First-principles data

Compound; Symmetry; Theory; Formation energy [eV per atom]; experimental value
Ta3W2PdSb; I4/mmm; DFT-r2SCAN; -0.12; -
AlAu₂MgTh; P4/nmm; DFT-r2SCAN; -0.64; -
IrVSi; F4̄3m; DFT-r2SCAN; -0.74; -
Re₈AuTe₈Se₈Cl₃₁; P1; HSE06+D3; -0.64; -
WMoNi2P4; P-6m2; DFT-r2SCAN; -0.47; -
CdAl; P4/nmm; r2SCAN+rVV10; 0.06; -
Au₈Ag₃; C2/m; DFT-r2SCAN; -0.06; -
YBi6Te5; P-3m1; r2SCAN+D4; -0.45; -
HgSrO₂; R3̄m; DFT-HSE06; -1.72; -
Na4Al3Ge3O12(OH); R3c; DFT-r2SCAN; -2.31; -
Ca₁₅BeZrO₄₈Se₁₅; P1; r2SCANh; -2.09; -
Al₄SbSiTe₃; C2/m; r2SCAN+D4; -0.30; -
Zr₂N₂Se; P3̄m1; DFT-HSE06; -1.79; -
TaSnGaBa₂ON₂; P4/nmm; DFT-r2SCAN; -1.38; -
alpha-cristobalite SiO₂; -; DFT-r2SCAN; -3.01; formation enthalpy = -909 kJ/mol (α-cristobalite, 298 K)
CuNdLiNaOSeS; Pmmn; r2SCAN+rVV10; -1.77; -
AlF3; P1; DFT-r2SCAN; -3.83; AlF3 (hexagonal, R-3c): formation enthalpy = -1510.4 kJ/mol (298 K)
Ru₃Th₂La; P2/c; DFT-r2SCAN; -0.39; -
WN; P6₃/mmc; DFT-r2SCAN; -0.25; WN (δ, WC-type, P-6m2): formation enthalpy = -24.5 kJ/mol (298 K)
YCuZr2O6; R-3m; DFT-r2SCAN; -3.23; -
VTl₃O₄; P6₃; r2SCAN+rVV10; -1.70; -
Pt₅TiGe; P4/mmm; DFT-r2SCAN; -0.76; -
In₃Hf₄C₂; P3m1; DFT-r2SCAN; -0.64; -
SbSe₂; C2/m; optB86b-vdW; -0.21; -
CsNb₁₆V₉Cr₁₂Si₆Bi₂; P6̄m2; DFT-r2SCAN; -0.20; -
ZrY₂N₃; P3̄m1; DFT-r2SCAN; -1.97; -
HoPdSb; Pnma; DFT-r2SCAN; -1.16; -
genthelvite (Be₃Zn₄Si₃O₁₂S); -; DFT-r2SCAN; -2.52; -
ThCaSi₂; C2/c; DFT-r2SCAN; -0.60; -
β-ZnB₄O₇; -; DFT-r2SCAN; -2.42; -
Cd₂Ti₃B₄; P3̄m1; DFT-r2SCAN; -0.75; -
Co₁₅Zn₈YS₃₂; R3̄m; DFT-r2SCAN; -0.70; -